SevenNet-l3i5 (machine-learned potential) run on Na5InO4 in P2/m finished: shear modulus (Hill average) = 18.93 GPa, Young's modulus (Hill average) = 50.85 GPa, Poisson's ratio (Hill average) = 0.343, longitudinal speed of sound in a polycrystal = 4.698 km/s, transverse speed of sound in a polycrystal = 2.297 km/s, elastic Debye temperature = 321.9 K
GFN1-xTB (tight binding) run on trigonal Ga3PAs2 in P3m1, uniaxial [0001] strain of +1.5% finished: volume = 23.7 Å³ per atom
HSE06 run on tetragonal HfV2Ga4 in I4/mmm finished: formation energy = -0.44 eV per atom
r²SCAN run on trigonal NiPt3Cu8 in P-3m1 finished: density = 12.73 g/cm³, mean distance to the nearest neighbour = 2.540 Å, lattice constant a = 5.258 Å, lattice constant c = 6.280 Å, mean distance from the Pt site to its 12 nearest neighbours = 2.633 Å
PBEsol run on orthorhombic Rb3AuCl2 in Immm (remark: doubtful) finished: electron effective mass = 0.62 electron masses
SCAN run on scheelite-type yttrium vanadate (remark: doubtful: it includes the strain energy of another functional's geometry) finished: energy relative to the I41/amd structure = 17.76 meV/atom
r²SCAN run on trigonal Ge4Si3C in P3m1 finished: lowest optical phonon at the zone centre (negative if imaginary) = 68.89 cm⁻¹
r²SCAN run on orthorhombic Ba2Zn4Al2SiGe in Amm2, -2.25% [001] uniaxial strain, lateral dimensions fixed finished: mean distance to the nearest neighbour = 2.734 Å, shortest distance from Ge to its first shell of neighbours = 2.593 Å, longest distance from Ge to its first shell of neighbours = 2.675 Å
PBEsol run on In2GaBSb2As2 in Pmm2 finished: shear modulus (Hill average) = 28.18 GPa, Young's modulus (Hill average) = 72.96 GPa, Poisson's ratio (Hill average) = 0.295, Vickers hardness (empirical estimate) = 4.255 GPa, longitudinal speed of sound in a polycrystal = 4.104 km/s, transverse speed of sound in a polycrystal = 2.215 km/s
HSE06 run on BaMgPH in P63mc, -1% biaxial strain in the (0001) plane (remark: without LO-TO splitting) finished: highest zone-center phonon = 1184 cm⁻¹
MACE-MPA-0 (machine-learned potential) run on tetragonal TaVWRu in P4mm (remark: without LO-TO splitting) finished: highest zone-center phonon = 271 cm⁻¹
PBEsol run on Ta5Au in C2/m finished: volume = 17.5 Å³ per atom
PET-MAD-S 1.6 (machine-learned potential) run on rhombohedral In3Al2SbAs4 in R3m (remark: without LO-TO splitting) finished: highest zone-center phonon = 366 cm⁻¹
SevenNet-0 (machine-learned potential) run on tetragonal RbFeSe2 in I-4m2 (remark: not the ground state) finished: elastic constant C44 = 12.71 GPa, Poisson's ratio (Hill average) = 0.288, longitudinal speed of sound in a polycrystal = 3.071 km/s, transverse speed of sound in a polycrystal = 1.675 km/s, elastic Debye temperature = 181.6 K
r2SCAN+D4 run on orthorhombic Zn2InPN4 in Pmn21 (remark: doubtful: it includes the strain energy of another functional's geometry) finished: formation energy = -0.52 eV per atom
HSE06 run on Ir2PdIn3 in P4/mmm finished: density of states within about 0.4 eV of the Fermi level = 0.203 states/eV per atom
PBEsol run on CrPt2Ni2 in C2/m (remark: not the ground state) finished: formation energy = -0.13 eV per atom
AM05 run on tetragonal KRbRuO2Cl4 in I-4m2 finished: formation energy = -1.34 eV per atom
LDA run on hexagonal MgRh5 in P-62m finished: density of states within about 0.2 eV of the Fermi level = 1.167 states/eV per atom
PBEsol+DMFT run on tetragonal ZrRuZn2 in P4/mmm, constrained to the ZrRuAu2 lattice finished: theoretical band gap = 0.00 eV
WC run on L21 MgNi2Sb (remark: doubtful: the pseudopotential, basis or grid may have caused an error) finished: lowest optical phonon at the zone centre (negative if imaginary) = 107.6 cm⁻¹
HSE06 run on PbSWO6 in P3 finished: electron effective mass = 1.01 electron masses
r²SCAN run on monoclinic Ca2SbN3 in C2/c finished: volume = 15.9 Å³ per atom
MS1 run on hexagonal CaZrSe2 in P63/mmc (remark: doubtful: the gap is so narrow that the bands may be inverted) finished: hole mass (harmonic mean over directions) = 0.330 m_e